Computed values

hybrid DFT (HSE06) gives NaBrF2 (space group I-42d, tetragonal) a calculated band gap of 4.0 eV.

r2SCAN+rVV10 predicts that CaBi2Cl2 (space group P-3m1) has a volume of 32 Å³ per atom.

r2SCAN+rVV10 gives Cu4NiTiSe4 (space group C2, monoclinic) a bulk modulus of 81 GPa.

r2SCAN+D4 gives Ti4CCl4 (space group P2/m) a density of 3.68 g/cm³, an energy above competing phases of 75 meV/atom and a states at Fermi level of 0.35 per eV per atom.

When FePO4 (α, trigonal, P3121) is measured, the density is 3.02 g/cm³. DFT (r2SCAN) gives FePO4 (space group I-4, tetragonal) a density of 2.51 g/cm³, an energy above competing phases of 22 meV/atom and a cohesive energy of 5.33 eV/atom.

hybrid DFT (HSE06) gives LuHO (space group P4/nmm, tetragonal) a magnetic moment of 0.0 μB per atom.

DFT (r2SCAN) gives PaTc3C (space group Pm-3m, cubic) a density of 12.18 g/cm³, an energy above competing phases of -74 meV/atom, a cohesive energy of 6.87 eV/atom and a states at Fermi level of 0.47 per eV per atom.

DFT (PBE) predicts that Re2O5 (space group C2/c, monoclinic) has a formation energy of -1.5 eV per atom.